According to PBEsol, the (100) facet of Mn2Sb (dimanganese antimonide) in P4/nmm (slab thickness = 9.7 Å) (remark: not the ground state; doubtful: the cells may differ in a second way, such as a distortion that only some of them made, so their differences needn't come from the stated change) has a total magnetic moment per atom of 1.57 Bohr magnetons per atom.

According to PBEsol, MgCrPBr in Pmm2 has a total magnetic moment per atom of 1.00 Bohr magnetons per atom.

According to PBE, the (110) facet of TaNiSi in F-43m (slab thickness = 4.0 Å) (remark: doubtful: it includes the strain energy of another functional's geometry) has a surface energy of 2.02 J m⁻².

At the Stillinger-Weber (force field) level, the (010) surface of Zn2SSe in Pmc21 (13.7 Å film) shows a surface energy of 0.86 J m⁻².

At the vdW-DF2 level, a two-dimensional structure of Al3GaTe2Se2 (remark: doubtful: it includes the strain energy of another functional's geometry) shows a heat of formation of -0.55 eV per atom.

At the PET-OMAD-S (machine-learned potential) level, the (110) facet of chalcopyrite CGSe (slab thickness = 7.9 Å) shows a surface energy of 0.38 J m⁻².

At the rev-vdW-DF2 level, a two-dimensional structure of BSb (boron antimonide) in Fmm2 (3-layer-thick film) (remark: doubtful: the cells may differ in a second way, such as a distortion that only some of them made, so their differences needn't come from the stated change) shows a cleavage energy of 0.13 J m⁻².

According to PBEsol, Na incorporated on the Hf sublattice (NaHf) in HfZr2N3 in P-3m1 (x_Na = 25%) has a lattice parameter a of 3.212 Å, a lattice parameter c of 7.855 Å, a mean dopant–neighbour distance over the 6 closest atoms of 2.333 Å and a change in cell volume per atom of 0.248 %.

According to PBE, PbSiGe6 in Amm2 has a density of states N(E) averaged over approximately EF ± 0.4 eV of 0.114 states/eV per atom and a mixing energy relative to SiGe3 and PbGe3 in the Cmcm structure of 52.75 meV per atom.

According to LDA, As incorporated on the Se sublattice (AsSe) (site 2 of 3) in Ti2SSe3 in P3m1 (1 of 12 replaced) has a substitution energy E_sub of 1.43 eV.

According to PBE, In incorporated on the Si sublattice (InSi) (10-fold site) in CoNiSi4 in R-3m (1 of 16 replaced) (remark: doubtful: it includes the strain energy of another functional's geometry) has a substitution energy E_sub of 1.86 eV.

At the PBEsol level, the (001) facet of ferrite (elemental iron) (slab thickness = 18.5 Å) shows an electron work function of 3.99 eV. Experiment gives it a work function of 4.68 eV (bcc, single crystal, (001) face).

According to LDA, L10 NiCu in P4/mmm has a lattice parameter a of 2.441 Å, a lattice parameter c of 3.505 Å, a calculated density of 9.722 g/cc, a mean NN distance of 2.441 Å and a minimum atomic pair distance r_min of 2.441 Å.

According to r2SCAN, Cs2PdPt2Se4 in Fmmm has a calculated density of 6.659 g/cc, a mean NN distance of 2.752 Å, a lattice parameter a of 6.733 Å, a length of lattice vector b of 11.17 Å, a lattice parameter c of 14.30 Å and an average distance from Pd to its 4 nearest neighbors of 2.483 Å.

According to PW91, the (100) facet of Mg4CdS5 in I-4m2 (slab thickness = 8.1 Å) (remark: doubtful: it includes the strain energy of another functional's geometry) has a surface energy of 0.59 J m⁻².

At the HSE06 level, YGa2AlN4 in Pm shows a calculated band gap of 2.60 eV.